Computed values

Li4Ti3Cl8 (space group R3m), spin-unpolarized
functional: r²SCAN
E_form: -1.62 eV atom⁻¹

Tl2Hg3S4 (space group C2)
functional: r2SCAN+rVV10
E_form: -0.23 eV atom⁻¹

KCdBi (space group P63/mmc)
functional: r²SCAN
E_form: -0.41 eV atom⁻¹

Tm2Te3 (space group Fddd)
functional: r2SCAN+rVV10
E_form: -1.64 eV atom⁻¹